DFT results

- trigonal Rh2Ga2Ge (P-3m1, No. 164), lattice parameters set to Co2Ga2Ge values: PBEsol (remark: without LO-TO splitting) highest Γ-point phonon frequency 329 cm-1
- trigonal SrSnF6 (P312, No. 149), shear strain of +5.4% between the [11-20] and [1-100] directions: r2SCAN lowest zone-centre optic mode frequency (negative when imaginary) 48.62 cm-1, direction-averaged optical dielectric constant 1.975, isotropically averaged refractive index n(λ → ∞) 1.405
- rhombohedral Co2NiGe2 (R3m, No. 160), at 12 GPa: AM05 DOS within ~0.2 eV of EF 0.477 states/eV per atom
- trigonal CdZn3S3Se (P3m1, No. 156): HSE06 calculated smallest direct gap 2.489 eV
- Li4Cl3Br (Pm-3m), +1.2% biaxial strain in the (001) plane: r2SCAN calculated bandgap 6.7 eV
- orthorhombic PtAu5 (Cmmm, No. 65), -3.6% biaxial strain in (100), no Poisson relaxation: r2SCAN DOS within ~0.2 eV of EF 0.267 states/eV per atom, strain energy Es 57.23 meV/atom, avg. in-plane stress (+ = tension) -16.63 GPa
- rhombohedral Zn3MoO6 (R3, No. 146): r2SCAN+D3(BJ)-ATM low-frequency dielectric constant 27
- w-boron nitride, -1.2% [1-100] uniaxial strain: r2SCAN calculated bandgap 5.6 eV; vs lab value: unstrained BN (phase not stated): band gap = 6.4 eV (300 K, indirect)
- trigonal MgCd3STe3 (P3m1, No. 156): LDA V/N 31 A^3/atom
- rhombohedral RbLi2As (R-3m, No. 166): HSE06 calculated bandgap 1.0 eV
- TaMo4 (I4/m), +3.6% biaxial strain in the (001) plane: CHGNet 0.3.0 (machine-learned potential) lowest zone-centre optic mode frequency (negative when imaginary) 59.57 cm-1
- MgCdZn2S4 (I-4): HSE06 calculated bandgap 3.2 eV
- tetragonal Y2CoPtB (P4/mmm, No. 123): PBEsol DOS within ~0.2 eV of EF 0.622 states/eV per atom, isotropic shear modulus μ (Hill approximation) 41.08 GPa, Young's modulus (Voigt–Reuss–Hill average) 110.1 GPa, elastic modulus C11 204.0 GPa, elastic modulus C12 59.86 GPa, elastic modulus C13 51.60 GPa
- RbKAuAs (P21/m): HSE06 V/N 32 A^3/atom
- rhombohedral Ni3Zn3Si (R-3m, No. 166): HISS (remark: without LO-TO splitting) highest Γ-point phonon frequency 313 cm-1
- tetragonal ordered Mg0.5Zn0.5Se (P-4m2, No. 115), 2/2 superlattice: RS-DDH calculated bandgap 3.1 eV